At the r2SCAN+rVV10 level, one Br atom on free-standing graphene with a four-atom hole (one C and its three neighbours) whose 6 rim atoms each carry one H (permeation TS) shows a harmonic wavenumber ν̃ of the highest-frequency guest mode (rigid membrane) of 236 cm-1 and a 2nd highest harmonic wavenumber of the guest with the sheet frozen of 193 cm-1.

According to r2SCAN+rVV10, one Se atom on free-standing graphene with a V2 defect (permeation TS) (remark: bonds of the sheet break open; within the noise) has a 3rd-highest guest vibrational wavenumber in the frozen-sheet harmonic approximation, imaginary as negative of -85 cm-1.

At the r2SCAN+rVV10 level, one H atom on free-standing graphene with a Stone-Thrower-Wales defect (atom at the site where it lands) shows a harmonic wavenumber ν̃ of the highest-frequency guest mode (rigid membrane) of 2807 cm-1, a 2nd highest harmonic wavenumber of the guest with the sheet frozen of 1095 cm-1 and a harmonic frequency of the adsorbate's 3rd highest mode (substrate held fixed) of 1063 cm-1.

At the r2SCAN+rVV10 level, one C atom on free-standing graphene with a Stone-Thrower-Wales defect (atom at the site where it lands) shows a harmonic wavenumber ν̃ of the highest-frequency guest mode (rigid membrane) of 986 cm-1, a 2nd highest harmonic wavenumber of the guest with the sheet frozen of 740 cm-1 and a harmonic frequency of the adsorbate's 3rd highest mode (substrate held fixed) of 380 cm-1.